First-principles data

Sc₂BiO₂ (I4/mmm), (101) facet, 7.0 Å film | GGA-PBEsol (remark: doubtful: the k-mesh, or the interpolation on it, may be too coarse) | vacuum work function: 3.04 eV
SrYZn₂Ga₂ (P3̄m1), Ga_Y×, 24-atom cell | r²SCAN | average outward movement of the atoms coordinating the defect site: -0.044 Å | maximum atomic displacement in the host lattice: 0.064 Å